Crystal	Space group	System	Theory	Result
CsRbK$_2$Cd$_4$As$_4$	C2/m	+1.2% uniaxial strain parallel to [001]	LC-ωPBE	calculated bandgap energy 5.3 eV
SrCa2Cd	P4mm	-	BLYP	calculated bandgap energy 0.0 eV
titanium sulfide TiS$_2$	P4$_2$/mnm	-	LDA+U	mean density of states in a window of roughly ±0.2 eV centred on E$_F$ 0.071 states/eV per atom
La$_2$Ru$_2$Zn intermetallic	Immm	-	DFT (r2SCAN)	unit-cell parameter a 4.232 Å; cell parameter along the b axis 5.982 Å; c-axis length 8.444 Å; calculated density 8.471 g/cm³; nearest-neighbor distance averaged over all atoms 2.735 Å